First-principles data

Calculations on HCOOH* → CHOH* + O* on Ru(0001) precovered with 1.3 dmbd nm⁻² (1.59 nm² cell, dmbd: 2,3-dimethylbutadiene) with harmonic transition-state theory on optB88-vdW//rev-vdW-DF2 (remark: the same calculation in rev-vdW-DF2 missed its lab check on clean surfaces' barriers; any barrier to entering the layer is left out) yield a log10 of the probability of reaction per impinging gas molecule at 300 °C, provided the layer does not block it of -2.4.
Calculations on the splitting of surface-bound SiH₂I₂ into surface-bound SiHI₂ and one hydrogen adatom on the Si termination of C54-TiSi₂(111) precovered with N(CH₃)₂ at an areal density of 3.7 nm⁻² (1.36 nm² cell) with harmonic transition-state theory on optB88-vdW//rev-vdW-DF2 (remark: the same calculation in rev-vdW-DF2 missed its lab check on clean surfaces' barriers) yield a log10 of the probability of reaction per impinging gas molecule at 300 °C, provided the layer does not block it of -6.9.
With harmonic transition-state theory on rev-vdW-DF2, we obtain for the surface reaction SiH₄_ad → SiH₃_ad + H_ad on Si-terminated MoSi₂(112) (tetragonal phase) in the presence of 9.7 coadsorbed F per nm² (1.24 nm² cell) (remark: this method missed its lab check on clean surfaces' barriers; the barrier may be too high, as the path starts above the reactants' lowest state; the surface itself rearranges; the layer rearranges into a higher form than its reference, and a lower one may exist; may include a further rebuilding of the surface) a log10 of the probability of reaction per impinging gas molecule at 300 °C, provided the layer does not block it of -9.0.
Calculations on the elementary step Si₂H₆_ad → 2 SiH₃_ad on Mo(110) with a Cl precoverage of 8.9 × 10¹⁴ atoms/cm² (1.12 nm² cell) with harmonic transition-state theory on RPBE//rev-vdW-DF2 (remark: the layer rearranges into a higher form than its reference, and a lower one may exist; any barrier to entering the layer is left out; only an estimate, as no saddle converged) yield a log10 of the probability of reaction per impinging gas molecule at 300 °C, provided the layer does not block it of -28.8.
With harmonic transition-state theory on RPBE//rev-vdW-DF2, we obtain for CH₃CH₂OH* → CH₃CHOH* + H* on Cp-precovered Rh(111) (1.9 Cp/nm²) (1.57 nm² cell) (remark: any barrier to entering the layer is left out) a log10 of the probability of reaction per impinging gas molecule at 300 °C, provided the layer does not block it of -11.4.
With harmonic transition-state theory on r2SCAN+rVV10//rev-vdW-DF2, we obtain for the reaction AlCl₃* → AlCl₂* + Cl* on Al/Sc-terminated Al₃Sc(111) precovered with 3.0 (Cp) per nm² (2.03 nm² cell) (remark: the same calculation in rev-vdW-DF2 missed its lab check on clean surfaces' barriers; the saddle has no imaginary mode on a rigid slab; the surface itself rearranges; may include a further rebuilding of the surface; may be too fast, as any rise to the separated fragments isn't counted) a log10 of the probability of reaction per impinging gas molecule at 300 °C, provided the layer does not block it of 0.0.
Calculations on MoF₅* → MoF₄* + F* on H-precovered, Si-terminated Mo₃Si(110) (14.8 H/nm²) (1.35 nm² cell) with harmonic transition-state theory on optB88-vdW//rev-vdW-DF2 (remark: the same calculation in rev-vdW-DF2 missed its lab check on clean surfaces' barriers; the layer rearranges into a higher form than its reference, and a lower one may exist; may be too fast, as any rise to the separated fragments isn't counted; further bonds break past the saddle) yield a log10 of the probability of reaction per impinging gas molecule at 300 °C, provided the layer does not block it of 0.0.
Calculations on the reaction Al(CH3)3* → Al(CH3)2* + CH3* on Al-terminated θ-CuAl2(001) precovered with 3.8 (Cp) per nm² (1.83 nm² cell) with harmonic transition-state theory on RPBE//rev-vdW-DF2 (remark: the barrier may be far too high, as the path may not begin at the reactant's lowest pose; the surface itself rearranges; the layer rearranges into a higher form than its reference, and a lower one may exist; the search may have missed a lower arrangement of the layer) yield a log10 of the probability of reaction per impinging gas molecule at 300 °C, provided the layer does not block it of -26.1.
Calculations on the reaction IrCp(CO)2* → Ir(cyclo[CCHCHCHCH])(CO)2* + H* on Ir(111) precovered with 5.6 NH per nm² (1.61 nm² cell) with harmonic transition-state theory on optB88-vdW//rev-vdW-DF2 (remark: the same calculation in rev-vdW-DF2 missed its lab check on clean surfaces' barriers; the layer has a lower arrangement that the search missed; counts from the reactant's rearranged layer; the top may be too high, as its layer is in a higher form than the reactant's; the search may have missed a lower arrangement of the layer; may be too fast, as any rise to the separated fragments isn't counted) yield a log10 of the probability of reaction per impinging gas molecule at 300 °C, provided the layer does not block it of 0.0.
Calculations on the reaction NbH3Cp2* → NbH2Cp2* + H* on Si-terminated NbSi2(10-12) precovered with 4.9 I per nm² (2.05 nm² cell) with harmonic transition-state theory on RPBE//rev-vdW-DF2 (remark: the surface itself rearranges; any barrier to entering the layer is left out; may be too fast, as any rise to the separated fragments isn't counted) yield a log10 of the probability of reaction per impinging gas molecule at 300 °C, provided the layer does not block it of -17.0.
Calculations on the SiH₃N(CH₃)₂* → SiH₂N(CH₃)₂* + H* step on IrSi(011) with Si termination, axes b < a < c, and 7.6 Cl per nm² preadsorbed (1.57 nm² cell) with harmonic transition-state theory on optB88-vdW//rev-vdW-DF2 (remark: the same calculation in rev-vdW-DF2 missed its lab check on clean surfaces' barriers; the layer rearranges into a higher form than its reference, and a lower one may exist; any barrier to entering the layer is left out; may be too fast, as any rise to the separated fragments isn't counted) yield a log10 of the probability of reaction per impinging gas molecule at 300 °C, provided the layer does not block it of -7.3.
Calculations on the reaction HF* → F* + H* on Ru/Si-terminated CsCl-type RuSi(110) precovered with 10.3 F per nm² (0.97 nm² cell) with harmonic transition-state theory on rev-vdW-DF2 (remark: this method missed its lab check on clean surfaces' barriers; the layer has a lower arrangement that the search missed; the barrier may be too high, as the path starts above the reactants' lowest state; the surface itself rearranges; counts from the reactant's rearranged layer; the top may be too high, as its layer is in a higher form than the reactant's; the search may have missed a lower arrangement of the layer; may include a further rebuilding of the surface; the layer is metastable; a lower path, on which other bonds change too, may exist) yield a log10 of the probability of reaction per impinging gas molecule at 300 °C, provided the layer does not block it of -12.9.